Simulation summary

Task: estimate the LAK on r2SCAN geometries result for an O atom (bonded to 2 In and 1 Ga; 3.04 Å from the defect) at interstitial H (charge +1; as a hydroxyl; nearest metals In at 2.6 Å, Ga at 2.7 Å, Zn at 2.7 Å, Zn at 2.8 Å and Ga at 3.0 Å) in am-InGaZnO₄ (remark: such values missed their lab check; a learned potential made the glass; the sign means little, as η is near 1).
Answer: ¹⁷O QCC (C_Q) -3.52 MHz

Q: What does HSE06 on r2SCAN geometries give for an O atom (bonded to 2 In and 2 Zn; 2.69 Å from the defect) at an O vacancy holding two H (charge 0; as two H on metals; the missing O was bonded to 4 In; nearest metals In at 2.3 Å, In at 2.6 Å, In at 2.6 Å, In at 2.8 Å and Zn at 3.0 Å) in a-InZnO (In:Zn = 1:2) (remark: such values missed their lab check; a learned potential made the glass)?
A: The ¹⁷O QCC (C_Q) is 3.72 MHz.